Calculated properties

We ran r²SCAN on SnPbGe2 [Pmm2] and found that its atomic volume is 30 Å³ per atom.

When ZrSi<sub>2</sub>GeO<sub>8</sub> [P-1] (at 12 GPa) is calculated with r2SCANh, the theoretical minimum direct energy gap is 4.402 eV.

We ran GGA-PBE on full-Heusler Co<sub>2</sub>MnGe and found that its atomic volume is 12 Å³ per atom.

When Ir2Co3Ni [C2/m] (+2.4% uniaxial strain along [001]) is calculated with GGA-PBEsol, the longest Ir–X distance (X = first-shell neighbor) is 2.689 angstrom and the average strain perpendicular to the loading direction is -0.645 %.

We ran GGA-PBEsol on In3P2As [I-4m2] and found that its atomic volume is 26 Å³ per atom.

We ran r²SCAN on Rb2KVO8 [I-42m] and found that its ΔE<sub>f</sub> is -1.5 eV/atom.

When CdSiO3 (monoclinic, P21/c) is measured, the formation enthalpy is -1189 kJ/mol, or -2.465 eV/atom (298 K). We ran SevenNet-0 (machine-learned potential) on CdSiO<sub>3</sub> [Cm] and found that its ΔE<sub>f</sub> is -1.8 eV/atom.

We ran LDA on a two-dimensional structure of ordered WS<sub>1.5</sub>Se<sub>0.5</sub> (both in-plane lattice constants changed by +1%) (remark: doubtful) and found that its VBM depth below vacuum is 5.6 eV.

We ran PBE+D3(BJ) on Al<sub>3</sub>In<sub>4</sub>P<sub>7</sub> [R3m] and found that its electron effective mass is 0.11 m₀.

When HfSnSe3Te [Cm] (+1% biaxial strain in the (100) plane) is calculated with LDA, the density of states within about 0.2 eV of the Fermi energy is 0.351 states/eV per atom.

When Al<sub>5</sub>Cu [R-3c] is calculated with MACE-MPA-0 (machine-learned potential), the compression modulus is 81 GPa.

We ran GGA-PBEsol on PrFe2Ge2 [I4/mmm, No. 139] (applied [100]–[001] shear of +1.12%) (remark: doubtful) and found that its density of states within about 0.2 eV of the Fermi energy is 1.412 states/eV per atom, its spin polarisation in the vicinity of the Fermi level is 60.95 %, its maximum atom-resolved spin moment is 1.882 μ_B and its energy relative to the unstrained structure is 0.464 meV per atom.

We ran GGA-PBEsol on ZnMg<sub>2</sub>O<sub>3</sub> [P-3m1] (-1.6% biaxial strain parallel to (0001)) and found that its atomic volume is 9 Å³ per atom.

When ScTaO4 [Cmc21] (+1% biaxial strain in the (001) plane) is calculated with SevenNet-l3i5 (machine-learned potential), the atomic volume is 13 Å³ per atom.

When CoPSe<sub>3</sub> [R-3] (at 2 GPa) is calculated with rev-vdW-DF2, the theoretical band-gap energy is 0.0 eV.

When MnFe2F9 [C2/m] is calculated with PBE+U, the maximum atom-resolved spin moment is 4.470 μ_B.